Compound  Space group  Case  Method  Remark  Result
amorphous Ga-Zn-O with Ga:Zn = 5:1  -  Ga atom (bonded to 4 O; 2.89 Å from the defect) at an O vacancy (charge +2; the missing O was bonded to 3 Ga; nearest metals Ga at 1.7 Å, Ga at 2.4 Å, Ga at 2.7 Å, Ga at 2.9 Å and Ga at 3.2 Å)  HSE06 on r2SCAN geometries  such values missed their lab check; a learned potential made the glass  quadrupole coupling C_Q of ⁷¹Ga 28.9 MHz
surface reaction SiBr2I_ads → SiBr2_ads + I_ads on C54-type TiSi2(131) terminated by both Si and Ti atoms (axis convention a < b < c)  -  -  optB88-vdW//rev-vdW-DF2  the same calculation in rev-vdW-DF2 missed its lab check; a reactant or product has no intact minimum  activation barrier from the adsorbed reactant 0.02 eV
β-Ga2O3 (C2/m) with V on 1.67% of the Ga sites (6.3×10²⁰ cm⁻³)  -  periodic array of neutral dopants, site beside 6 O, at the undoped r2SCAN lattice, no spin-orbit coupling  r²SCAN  not checked against measurements  mean energy of the lowest majority-spin V d level in the conduction band (above the valence band edge) 3.44 eV; bottom of the lowest majority-spin V d level in the conduction band (above the valence band edge) 3.42 eV; top of the lowest majority-spin V d level in the conduction band (above the valence band edge) 3.48 eV; filling of the lowest majority-spin V d level in the conduction band 0.0 %; share on V of the lowest majority-spin V d level in the conduction band 81 %
polar orthorhombic (Pca21) Hf0.5Zr0.5O2 with Sr on 6.25% of the cation sites and compensating vacancies on 3.12% of the O sites  -  clamped to the polar phase's (111) plane at +2% biaxial strain, in its own lowest orientation, one quasi-random Hf15Zr15Sr2O62 cell  r2SCAN+rVV10  the best-oriented polar phase is strongly distorted  volume per cation site 34.51 Å³; mean in-plane stress (positive if tensile) 3.4 GPa
α-cristobalite SiO2(101) surface with 4.9 single silanol groups per nm²  -  O atom (in H2IO3Si; bonded to H and O; accepting an H bond from O, donating an H bond to O) of the adsorbed product of the step O-SiH2I* + O3 → O-SiHI(OOOH)* (earlier: SiH2I2 binds at O-H and loses I as HI), coverage 0.61 per nm²  PBEsol ΔSCF on r2SCAN+rVV10 geometries  its lab check passed, but had no case like this; the product may have lower forms  core-level O 1s binding energy (from the vacuum level of the adsorbate-free surface, calibrated to one measured line) 539.73 eV; core-level O 1s binding-energy shift (relative to the substrate's own line) 1.79 eV
pre-reaction complex of the gas-phase protolysis Ta(CH3O)4(OH) + H2O → Ta(CH3O)3(OH)2 + CH3OH  -  singlet  ωB97X-D3(BJ)  -  entropy at 298 K and 1 bar relative to the separated reactants -140.0 J/(mol K); total Hirshfeld charge on the first reactant's atoms -0.16 e
otherwise clean GaAs(110)  -  reaction AsH3(g) + Cl* → AsH2* + HCl(g) (exchange with a surface group; the molecule's H atom bonds to the surface group's Cl atom, and the rest of the molecule stays on the surface) at a surface Ga atom, a neighbouring As bears H, 1.35 nm² cell  rev-vdW-DF2//r2SCAN+rVV10  not checked against measurements; the barrier may be largely the molecule's release from another site  activation barrier (from the adsorbed state) 1.18 eV; transition-state energy (relative to the separated reactants) 0.51 eV; reverse barrier (from the adsorbed products) 0.03 eV; overall barrier (largest rise from any state to a later one, desorption included) 1.47 eV
zircon-type HfSiO4  -  Be-for-Si substitution  HSE  the host's gap may be too narrow  transition level above valence band (0/-1) 1.23 eV; transition level below conduction band (0/-1) 6.01 eV; transition level above valence band (-1/-2) 1.71 eV; transition level below conduction band (-1/-2) 5.54 eV
InGaZnO4 in a low-density amorphous state at 4.75 g/cm³  -  Ga atom (neighbours O at 1.82, 1.82, 1.88 and 1.89 Å; nearest metal Ga at 2.93 Å; 3.99 Å from the defect) at an O vacancy holding one H (charge 0; as H on metal; the missing O was bonded to 1 In, 1 Ga and 1 Zn; nearest metals In at 2.1 Å, Zn at 2.1 Å, Ga at 3.0 Å, Ga at 3.5 Å and Zn at 3.7 Å)  LAK on r2SCAN geometries  not checked against measurements; a learned potential made the glass; the isotropic part lacks core polarization; this form is never the stable one in HSE06  isotropic ⁶⁹Ga hyperfine coupling 24.6 MHz; principal ⁶⁹Ga hyperfine value (smallest in size) 23.1 MHz; principal ⁶⁹Ga hyperfine value (middle in size) 23.4 MHz; principal ⁶⁹Ga hyperfine value (largest in size) 27.2 MHz
Ni(N,N,N',N'-tetramethylethylenediamine)Cl2* + Al(CH3)3* → Ni(N,N,N',N'-tetramethylethylenediamine)Cl* + Al(CH3)3Cl* on Al-terminated Ni2Al3(10-11)  -  tmeda: tetramethylethylenediamine  harmonic transition-state theory on rev-vdW-DF2  this method missed its lab check on barriers; only an estimate, as no saddle converged  log10 of the forward rate constant in s⁻¹ (200 °C, per site at unit coverages) 4.8; log10 of the forward rate constant in s⁻¹ (300 °C, per site at unit coverages) 6.4; log10 of the forward rate constant in s⁻¹ (400 °C, per site at unit coverages) 7.5; log10 of the backward rate constant in s⁻¹ (300 °C, per site at unit coverages) 3.7
the reaction Hf(N(CH3)2)CpN* + H* → HfCpN* + HN(CH3)2* on Hf/N-terminated HfN(100)  -  -  RPBE//rev-vdW-DF2  the saddle is only one stage's, and another may be higher; DFT didn't follow the whole path  activation barrier from the separately adsorbed reactants 1.71 eV
a-HfO2 with F coverage of 6.7 nm⁻²  -  surface O atom (bonded to 3 Hf, and to Cl of the adsorbate; 2.6 Å below the adsorbate-free surface's top heavy atom) beside intact adsorbed ClF3, coverage 0.84 per nm²  PBEsol ΔSCF on r2SCAN+rVV10 geometries  its lab check passed, but had no case like this; one small patch, and a learned potential made the glass; the surface is metastable, as it has a lower form; partly dissociated, with a bond stretched by over 18%; at best metastable, as a reacted form is lower  core-level O 1s binding energy (from the vacuum level of the adsorbate-free surface, calibrated to one measured line) 536.62 eV; core-level O 1s binding-energy shift (relative to the substrate's own line) 0.84 eV
aqueous Si(SiH3)2(OH)-H + NH2O⁻ reaction (Si-H cleavage, Si cluster model)  -  3 further explicit waters, etchant at 1 mol/L, associative path  r2SCAN-D4/SMD//B3LYP-D4  this method missed its lab check  Gibbs energy barrier at 25 °C (largest rise from the reactants or any minimum reached first) 46.6 kJ/mol; log10 of the Eyring rate per bond in s⁻¹ (25 °C, 1 mol/L of etchant) 4.6
the reaction Ni(tmeda)Cl2(g) + 4/7 N2O(g) → Ni(s) + 6/7 tmeda(g) + 2/7 HCN(g) + 4/7 CO(g) + 4/7 N2(g) + 2 HCl(g)  -  tmeda: tetramethylethylenediamine  RPBE//rev-vdW-DF2  this method missed its lab check, putting depositions too far uphill  electronic reaction energy 0.19 eV; reaction free energy with each gas at 1 bar (200 °C) -2.26 eV; reaction free energy with each gas at 1 bar (300 °C) -2.69 eV; reaction free energy with each gas at 1 bar (400 °C) -3.13 eV
RhAl  Pm-3m  randomly placed Si atoms on Al sites, 11.8 per 100 lattice sites, or 24% of the Al sites  LDA on PBEsol geometries  a cell changed shape, which a film might not allow  density of states at the Fermi level 0.46 states/(eV atom)
monoclinic ZrO2  P21/c  Ta–H complex (Ta(Zr)–H(i)), charge -1, spin 1/2, about C1 symmetry, nucleus: O with 2 Zr at 2.03 to 2.16 Å and 1 Ta at 2.07 Å, 2.07 Å from the atom with the most spin  HSE  -  isotropic ¹⁷O hyperfine coupling a 5.89 MHz; axial ¹⁷O hyperfine coupling b (A∥ = a + 2b) -2.48 MHz; quadrupole coupling eQVzz/h of ¹⁷O -1.23 MHz; field-gradient asymmetry η 0.54; net spin on the atom (in its Voronoi cell) 0.037 electrons; net s spin on the atom (in its PAW sphere) -0.001 electrons
NbLiO3  R3c  LiNbO3-type structure, in biaxial tension in (11-20), equal strains in the plane, free along its normal  r²SCAN  past the first instability in r2SCAN  volume change (at 16% biaxial strain) 24.2 %
product complex of the gas-phase ligand exchange Nb(N(CH3)2)5 + BH3 → NbH(N(CH3)2)4 + BH2N(CH3)2  -  singlet  ωB97X-D3(BJ)  -  entropy at 298 K and 1 bar relative to the separated reactants -182.9 J/(mol K); N-B distance (additional bond between the two reactants) 1.59 Å; N-B Mayer bond order (additional bond between the two reactants) 0.74; total Hirshfeld charge on the first reactant's atoms 0.31 e
GaAl7N8  Cm  interstitial Ag, an ordered alloy, with the pure elements as reservoirs  r2SCAN with HSE06 band edges  a lower state may be missing; not checked against measurements  formation energy with Fermi level in mid gap 7.65 eV; most stable charge with Fermi level in mid gap 1 e
O-site N near the a-HfO2/a-InGaZn4O7 interface  -  1.7 Å into the amorphous HfO2 from interface 2, at a site bonded to 3 Hf  HSE  one site in one model  net spin moment (charge state +5) 0.00 μB; length of the N atom's shortest bond, to O (charge state +5) 1.207 Å; intrinsic atomic orbital (IAO) charge of the N atom (charge state +5) 0.32 e
Dy2O3  Ia-3  interstitial Ru  r²SCAN  the spin is unsure; a lower state may be missing; 4f moments left out  unpaired electrons (charge -2) 0.0; local moment on the Ru atom (charge +5, in its PAW sphere) 1.92 μB; local moment on the Ru atom (charge +4, in its PAW sphere) 1.40 μB; local moment on the Ru atom (charge +3, in its PAW sphere) 0.82 μB; local moment on the Ru atom (charge +1, in its PAW sphere) 0.84 μB; local moment on the Ru atom (charge 0, in its PAW sphere) 1.75 μB
β-Si3N4(0001) with 6.0 NH2 and 6.0 NH per nm²  -  C atom (in C4H12N2Sb; bonded to 3 H and N; one of 4 alike) of the adsorbed product of the step N-H* + Sb(NMe2)3 → N-Sb(NMe2)2* + HNMe2, coverage 0.67 per nm²  r2SCAN ΔSCF on r2SCAN+rVV10 geometries  not checked against measurements; the product may have lower forms; less sure, as electrons probably drifted into a level that the hole pulls down  core-level C 1s binding-energy shift (relative to C bonded to 3 H and N in gaseous Sb(NMe2)3) -1.17 eV; final-state (screening) part of the C 1s shift (relative to C bonded to 3 H and N in gaseous Sb(NMe2)3) -0.88 eV
amorphous phase of In-Ga-Zn-O with 2:1:2 cation stoichiometry  -  O atom (bonded to 2 In, 1 Ga and 1 Zn; 2.34 Å from the defect) at interstitial H (charge +1; as a hydroxyl; nearest metals Zn at 2.3 Å, Ga at 2.5 Å, Zn at 2.5 Å, In at 2.7 Å and Ga at 2.9 Å)  r²SCAN  such values missed their lab check; a learned potential made the glass  quadrupole coupling C_Q of ¹⁷O 2.25 MHz; field-gradient asymmetry η 0.80
amorphous In-Zn-O with In:Zn = 2:1  -  O atom (bonded to 2 In and 2 Zn; 3.17 Å from the defect) at interstitial H (charge -1; as a hydroxyl; nearest metals Zn at 2.4 Å, Zn at 2.5 Å, In at 2.7 Å, In at 2.8 Å and In at 3.0 Å)  LAK on r2SCAN geometries  such values missed their lab check; a learned potential made the glass; metals trap two of the electrons, and in HSE06 such forms are almost never as stable as charge +1; includes a lasting rearrangement of the glass  quadrupole coupling C_Q of ¹⁷O 1.98 MHz
wurtzite GaN  P63mc  interstitial Rh, charge +3  r²SCAN  such values missed their lab check, which had only other elements  initial-state Ga 2p binding-energy shift from the perfect crystal (mean over 3 atoms 2.3 Å from the defect's centre) 2.07 eV; initial-state Ga 2p binding-energy shift from the perfect crystal (mean over 2 atoms 2.7 Å from the defect's centre) 1.35 eV; initial-state Ga 2p binding-energy shift from the perfect crystal (one atom 2.8 Å from the defect's centre) 1.35 eV; initial-state Ga 2p binding-energy shift from the perfect crystal (mean over 3 atoms 3.8 Å from the defect's centre) 1.10 eV
2×1-reconstructed (100) face of silicon with each row consisting of identically oriented NH2–Si–Si–H dimers  -  band of the symmetric C-H stretch of CH3 bonded to Si (3 modes per cell) at the reacting site after the step N-H* + SiMe3(NMe2) → N-SiMe3* + HNMe2, 1.2 nm² cell  rev-vdW-DF2  not checked against measurements; the product may have lower forms  infrared intensity (per cell, field normal to the surface) 2.8 km/mol
amorphous In-Ga-Zn oxide (In:Ga:Zn = 1:4:1)  -  H atom (neighbours Ga at 1.82 Å (which has 4 O), Ga at 1.85 Å (5 O); nearest O at 2.64 and 2.69 Å) at an O vacancy holding one H (charge 0; as H on metal; the missing O was bonded to 2 Ga; nearest metals Ga at 1.7 Å, Ga at 2.1 Å, Ga at 2.7 Å, Zn at 2.8 Å and Zn at 3.1 Å)  HSE06 on r2SCAN geometries  a learned potential made the glass; it may ionize in a larger cell; this form is never the stable one in HSE06  net s spin on the atom (in its PAW sphere) 0.032 electrons
amorphous phase of In-Ga-Zn-O with 5:1:6 cation stoichiometry  -  O atom (bonded to 2 In and 1 Zn; 2.44 Å from the defect) at an O vacancy holding one H (charge -1; as H on metal; the missing O was bonded to 3 In and 1 Ga; nearest metals In at 2.2 Å, In at 2.6 Å, Ga at 2.7 Å, In at 2.8 Å and In at 3.3 Å)  LAK on r2SCAN geometries  such values missed their lab check; a learned potential made the glass; it may ionize in a larger cell; metals trap two of the electrons, and in HSE06 such forms are almost never as stable as charge +1  quadrupole coupling C_Q of ¹⁷O 2.40 MHz
hydroxylated anatase TiO2(001) at a terminal OH coverage of 4.7 nm⁻²  -  surface Ti atom (bonded to 4 O, and to O of the adsorbate; 1.5 Å below the adsorbate-free surface's top heavy atom) beside the adsorbed product of the step OH* + MeOH → OMe* + H2O, coverage 0.78 per nm²  r2SCAN+rVV10  the real surface's full reconstruction is left out; the product may have lower forms  shortest bond length Ti-O 1.77 Å; longest bond length Ti-O 2.02 Å; bond length Ti-O (to the adsorbate) 1.83 Å
an extra In atom in amorphous Zr2Al2O7  -  Fermi level at mid-gap  PBEsol on r2SCAN geometries  not checked against measurements; a learned potential made the glass  most stable charge state 3 e
MgZnO2, Pmc2₁ phase, with 12.5% of Zn replaced by Hf (2.6 × 10^21 cm^-3)  -  ordered alloy, periodic array of neutral dopants, at the undoped r2SCAN lattice, site symmetry m  r²SCAN  not checked against measurements; the host is distorted throughout the cell  mean nearest-neighbor distance of Hf 2.016 Å; shortest nearest-neighbor distance of Hf 1.937 Å; longest nearest-neighbor distance of Hf 2.075 Å; displacement of Hf from the lattice site 0.22 Å; mean nearest-neighbor distance of the replaced atom in the undoped host 1.982 Å
tetragonal SrTiO3  I4/mcm  Pt on Ti's site, net spin 0 μB at charge 0 and 1 μB at charge -1  HISS + one-dimensional multiphonon theory with HSE06 coupling  depends on the cell's size; may include a distortion of the host itself; other routes probably dominate; such values missed their lab check badly, and real capture can be far faster  direct multiphonon capture cross-section at 300 K (hole capture at charge -1) 7.9e-24 cm²